First-principles data

Within r2SCAN+rVV10, Hf0.5Zr0.5O2 (Pca2₁) doped with Ce at 6.25% of the cation sublattice (Hf15Zr15Ce2O64 SQS (one configuration), (001) film strained biaxially by +1%, collective polarization reversal with role reversal of polar and spacer layers) is found to have a volume per cation site at the transition state of 34.53 Å^3 and a calculated Eg (at the transition state) of 2.61 eV.

Within PBEsol on HSE06 geometries, a Si-on-Hf antisite defect in hafnon (hafnium silicate) (charge +1, spin 1/2, about C1 symmetry, nucleus: Si with 4 O at 1.57 to 1.67 Å, 1.67 Å from the atom with the most spin) (remark: a lower, rearranged state exists) is found to have a net spin within the atom's Voronoi cell of -0.011 electrons.

the B + N system (two neutral atoms in free space) (zero of energy at infinitely separated atoms, lowest electronic state obtained) was studied in scalar-relativistic MP2 (remark: not checked against measurements), where its interatomic potential at 0.3 Å equals 376.8 eV, its interatomic potential at 0.35 Å equals 262.9 eV, its interatomic potential at 0.4 Å equals 191.2 eV, its interatomic potential at 0.45 Å equals 143.9 eV, its interatomic potential at 0.5 Å equals 111.0 eV and its interatomic potential at 0.6 Å equals 66.66 eV.

polar orthorhombic (Pca21) Hf0.5Zr0.5O2 with Y on 6.25% of the cation sites, Ge on 3.12% of the cation sites and compensating vacancies on 1.56% of the O sites (stress-free, one quasi-random Zr15Hf14Y2GeO63 cell) was studied in HSE06 on r2SCAN+rVV10 geometries (remark: not checked against measurements), where its calculated Eg (counting any defect levels) equals 5.18 eV.

gaseous SeH(SiH3)⁺ (doublet, cation of: hydrido(silyl)selenium) was studied in ωB97X-D3(BJ), where its distance between the central Se atom and a coordinating H atom equals 1.474 Å, its Se–Si distance equals 2.395 Å and its H–Se–Si angle equals 94 degrees.

the reaction Rh(EtCp)(cod)* → Rh(cyclo[C(CHCH3)CHCHCHCH])(cod)* + H* on Rh(111) (cod: 1,5-cyclooctadiene) was studied in rev-vdW-DF2 (remark: this method missed its lab check), where its activation barrier relative to the adsorbed reactant equals 0.33 eV and its ETS relative to the gas-phase reactant equals -1.23 eV.

Within CCSD(T)//ωB97X-D3(BJ), gaseous OsO4 (name: osmium tetroxide) (remark: not checked against measurements) is found to have an adiabatic electron affinity (AEA) of 2.13 eV.

Within optB88-vdW//rev-vdW-DF2, the reaction Ta((CH3)3CN)(NH3)* → Ta((CH3)3CNH)(NH2)* on N-terminated ε-TaN(10-11) (remark: the same calculation in rev-vdW-DF2 missed its lab check; a much lower path may exist) is found to have an activation barrier relative to the adsorbed reactant of 1.31 eV.

An isolated 1.74 nm thick (110) slab of silver [Fm-3m] (number of atomic layers N = 12) was studied in DFT (r2SCAN), where its Fermi-level DOS per atom equals 0.288 states/(eV atom).

Within harmonic transition-state theory on RPBE//rev-vdW-DF2, the reaction Cu(CF3C(O)CC(CF3)O)(cod)* → Cu(cod)* + CF3C(O)CC(CF3)O* on Al-terminated θ-CuAl2(001) (cod: 1,5-cyclooctadiene) (remark: the barrier may be far too high, as the path may not begin at the reactant's lowest pose) is found to have a log10(k1/s⁻¹), forward step, T = 200 °C of 13.0, a log10(k1/s⁻¹), forward step, T = 300 °C of 13.1, a log10(k1/s⁻¹), forward step, T = 400 °C of 13.1 and a log₁₀(k_−1/s⁻¹), reverse step, per site with θ = 1 for each reacting adsorbate, T = 300 °C of 3.1.

The etch step (*Ge)(*GeH)(*Si)SiH + HF(g) → (*Ge)(*Si)SiHF + *GeH2 (HF breaking the Si-Ge dimer bond) on Si0.5Ge0.5(100)-(2×1) with one H per dimer atom (initial Si site coordination: 1 H at 1.49 Å + 1 Si at 2.36 Å + 2 Ge at 2.40/2.45 Å, A_cell = 1.22 nm²) was studied in transition-state theory on r2SCAN+rVV10 (remark: this method missed its lab check on barriers; one random arrangement of the alloy), where its log10 of the reaction rate per free site (s⁻¹) from the gas at 1 Torr and 25 °C equals -16.9, its log10 of the reaction rate per free site (s⁻¹) from the gas at 1 Torr and 250 °C equals -8.2, its log10 of the reaction rate per free site (s⁻¹) from the gas at 1 Torr and 600 °C equals -3.4, its log10 k_ads→TS (s⁻¹) at 25 °C, adsorbed state as reactant equals -11.4 and its log10 k_ads→TS (s⁻¹) at 250 °C, adsorbed state as reactant equals -1.3.

A surface Ru atom (bonded to H and 9 Ru; level with the adsorbate-free surface's top heavy atom; one of 4 alike) beside reacted SiH2Cl2 (split into Cl2Si (on Ru) and 2 × H (on Ru)) on pristine Ru(0001) (surface coverage 0.99 nm⁻²) was studied in r2SCAN+rVV10 (remark: other products may be lower), where its Ru-H bond distance equals 1.97 Å, its length of the shortest ruthenium–ruthenium bond equals 2.57 Å and its maximum bond distance r_max(Ru–Ru) equals 2.72 Å.